## antipolar orthorhombic (Pbca) Hf0.5Zr0.5O2 with Tm on 18.8% of the cation sites and compensating vacancies on 4.69% of the O sites, stress-free, one quasi-random Hf13Zr13Tm6O61 cell
HSE06 on r2SCAN+rVV10 geometries results
remark: not checked against measurements; the polar phase is strongly distorted; a more distorted form of the stress-free antipolar phase is lower; 4f levels left out
highest filled level relative to the polar Pca21 phase's (aligned at the anions): 0.00 eV
lowest empty level relative to the polar Pca21 phase's (aligned at the anions): 0.39 eV

## antipolar orthorhombic Hf0.5Zr0.5O2 (space group Pbca) in which scandium substitutes for 3.12% of the cations and hydrogen for 1.56% of the anions, fully relaxed, single Zr16Hf15ScO63H SQS
HSE06 on r2SCAN+rVV10 geometries results
remark: not checked against measurements
highest filled level relative to the polar Pca21 phase's (aligned at the anions): -0.08 eV
lowest empty level relative to the polar Pca21 phase's (aligned at the anions): -0.17 eV

## Y/V co-doped tetragonal ZrO2 (P42/nmc) with 3.12% Y and 3.12% V on the cation sites, fully relaxed, single Zr30YVO64 SQS
HSE06 on r2SCAN+rVV10 geometries results
remark: not checked against measurements
highest filled level relative to the polar Pca21 phase's (aligned at the anions): -0.21 eV
lowest empty level relative to the polar Pca21 phase's (aligned at the anions): 0.71 eV

## Ca-Ta co-doped m-Hf0.5Zr0.5O2 (P21/c), 3.12 cat% Ca and 6.25 cat% Ta, fully relaxed, single Zr15Hf14Ta2CaO64 SQS
HSE06 on r2SCAN+rVV10 geometries results
remark: not checked against measurements
highest filled level relative to the polar Pca21 phase's (aligned at the anions): -0.01 eV
lowest empty level relative to the polar Pca21 phase's (aligned at the anions): -0.08 eV

## aluminum and fluorine co-doped monoclinic Hf0.5Zr0.5O2 (P21/c) with cation-site and anion-site dopant fractions of 6.25% and 3.12% respectively, fully relaxed, single Hf15Zr15Al2O62F2 SQS
HSE06 on r2SCAN+rVV10 geometries results
remark: not checked against measurements
highest filled level relative to the polar Pca21 phase's (aligned at the anions): 0.06 eV
lowest empty level relative to the polar Pca21 phase's (aligned at the anions): -0.23 eV

## yttrium and fluorine co-doped monoclinic Hf0.5Zr0.5O2 (P21/c) with cation-site and anion-site dopant fractions of 3.12% and 1.56% respectively, fully relaxed, single Zr16Hf15YO63F SQS
HSE06 on r2SCAN+rVV10 geometries results
remark: not checked against measurements
highest filled level relative to the polar Pca21 phase's (aligned at the anions): 0.01 eV
lowest empty level relative to the polar Pca21 phase's (aligned at the anions): -0.27 eV

## tetragonal (P42/nmc) ZrO2 with Ge on 3.12% of the cation sites and Ce on 3.12% of the cation sites, stress-free, one quasi-random Zr30GeCeO64 cell
HSE06 on r2SCAN+rVV10 geometries results
remark: not checked against measurements
highest filled level relative to the polar Pca21 phase's (aligned at the anions): -0.13 eV
lowest empty level relative to the polar Pca21 phase's (aligned at the anions): 0.09 eV

## tetragonal (P42/nmc) Hf0.5Zr0.5O2 with Cr on 12.5% of the cation sites and compensating vacancies on 3.12% of the O sites, stress-free, one quasi-random Hf14Zr14Cr4O62 cell
HSE06 on r2SCAN+rVV10 geometries results
remark: not checked against measurements; the tetragonal cell is distorted, and is tetragonal only on average
highest filled level relative to the polar Pca21 phase's (aligned at the anions): 0.17 eV
lowest empty level relative to the polar Pca21 phase's (aligned at the anions): 0.25 eV

## Tb-doped m-Hf0.5Zr0.5O2 (P21/c), 18.8 cat% Tb, with 4.69% compensating O vacancies, fully relaxed, single Hf13Zr13Tb6O61 SQS
HSE06 on r2SCAN+rVV10 geometries results
remark: not checked against measurements; the polar phase is strongly distorted; a more distorted form of the stress-free polar phase is lower; 4f levels left out
highest filled level relative to the polar Pca21 phase's (aligned at the anions): -0.06 eV
lowest empty level relative to the polar Pca21 phase's (aligned at the anions): -0.11 eV

## Pbcn-HfO2 containing 12.5 at.% Gd (cation basis) and 6.25 at.% F (anion basis), fully relaxed, single Hf28Gd4O60F4 SQS
HSE06 on r2SCAN+rVV10 geometries results
remark: not checked against measurements; 4f levels left out
highest filled level relative to the polar Pca21 phase's (aligned at the anions): -0.21 eV
lowest empty level relative to the polar Pca21 phase's (aligned at the anions): 0.25 eV

## Ca,W co-doped antipolar orthorhombic Pbca HfO2 with 3.12% Ca and 3.12% W on the cation sites, fully relaxed, single Hf30CaWO64 SQS
HSE06 on r2SCAN+rVV10 geometries results
remark: not checked against measurements
highest filled level relative to the polar Pca21 phase's (aligned at the anions): -0.12 eV
lowest empty level relative to the polar Pca21 phase's (aligned at the anions): -0.04 eV

## tetragonal P42/nmc Hf0.5Zr0.5O2 co-doped with Y on 12.5% of cation sites and F on 6.25% of anion sites, fully relaxed, single Hf14Zr14Y4O60F4 SQS
HSE06 on r2SCAN+rVV10 geometries results
remark: not checked against measurements
highest filled level relative to the polar Pca21 phase's (aligned at the anions): -0.07 eV
lowest empty level relative to the polar Pca21 phase's (aligned at the anions): 0.07 eV

## Ca,Mo co-doped antipolar orthorhombic Pbca HfO2 with 3.12% Ca and 3.12% Mo on the cation sites, fully relaxed, single Hf30CaMoO64 SQS
HSE06 on r2SCAN+rVV10 geometries results
remark: not checked against measurements
highest filled level relative to the polar Pca21 phase's (aligned at the anions): -0.12 eV
lowest empty level relative to the polar Pca21 phase's (aligned at the anions): -0.03 eV

## Mg,Ta co-doped antipolar orthorhombic Pbca ZrO2 with 3.12% Mg and 6.25% Ta on the cation sites, fully relaxed, single Zr29Ta2MgO64 SQS
HSE06 on r2SCAN+rVV10 geometries results
remark: not checked against measurements
highest filled level relative to the polar Pca21 phase's (aligned at the anions): -0.07 eV
lowest empty level relative to the polar Pca21 phase's (aligned at the anions): -0.12 eV

## monoclinic (P21/c) HfO2 with Al on 12.5% of the cation sites and Mo on 6.25% of the cation sites, stress-free, one quasi-random Hf26Al4Mo2O64 cell
HSE06 on r2SCAN+rVV10 geometries results
remark: not checked against measurements
highest filled level relative to the polar Pca21 phase's (aligned at the anions): 0.09 eV
lowest empty level relative to the polar Pca21 phase's (aligned at the anions): 0.18 eV

## Ge/Ti co-doped tetragonal Hf0.5Zr0.5O2 (P42/nmc) with 6.25% Ge and 6.25% Ti on the cation sites, fully relaxed, single Hf14Zr14Ge2Ti2O64 SQS
HSE06 on r2SCAN+rVV10 geometries results
remark: not checked against measurements
highest filled level relative to the polar Pca21 phase's (aligned at the anions): -0.05 eV
lowest empty level relative to the polar Pca21 phase's (aligned at the anions): -0.09 eV